When substitutional F at the O site in amorphous InGaZnO4 (on a threefold-coordinated O site with Ga (1.85, 1.86 Å) and Zn (2.11 Å) neighbors in the pristine host) is calculated with DD-PBE0 (remark: a learned potential made the glass; not checked against measurements; one site in one model; includes a lasting rearrangement of the glass), the transition level below conduction band (+1/-1) is 0.38 eV.